Compound, Symmetry, Case, Functional, Density of states within about 0.2 eV of the Fermi level [states/eV per atom]
TiIr2PtSi4, "Pm, #6", under uniaxial strain of -3% in the [010] direction, optB88-vdW, 0.473